Computed values

* TaNb₄Ge₃(1 0 1) slab [#140], 9.1 Å film: HSE06 work function 4.1 eV
* Ni₃Si₄(0 0 1) slab [#12], 9.0 Å film: r2SCAN work function 4.4 eV
* YbNiAl(101̄0) slab [#189], 22.8 Å film: PBEsol work function 3.0 eV
* Nb₄CoAs(1 0 1) slab [#124], 7.8 Å film: PBEsol work function 4.2 eV
* MgNi₄P₂(101̄1) slab [#166], 9.7 Å film: PBEsol work function 4.6 eV
* Ta₄FeRh(1 0 1) slab [#124], 7.8 Å film: r2SCAN work function 4.3 eV
* Zr₃RhPd₂Al₃(101̄0) slab [#189], 12.4 Å film: r2SCAN+rVV10 work function 3.8 eV
* Au₂Cu₂SnSb(1 0 0) slab [#107], 6.2 Å film: PBEsol work function 4.6 eV
* Sc6GeTe5 [C2/m], (010) surface, 18.3 Å film: r2SCAN work function 3.2 eV
* NiAgCu₂In₂(112̄0) slab [#156], 6.6 Å film: PBEsol (remark: doubtful: the cell's symmetry or starting geometry may have kept it from a lower structure) work function 4.4 eV
* HfNbPd(1 0 0) slab [#129], 8.5 Å film: r2SCAN work function 3.6 eV
* TaSn(0 0 1) slab [#198], 5.4 Å film: HSE06 (remark: doubtful) work function 4.0 eV